DFT results

SnNaAs (space group #156) was studied in HSE06, where its atomic volume equals 27.6 Å³/atom.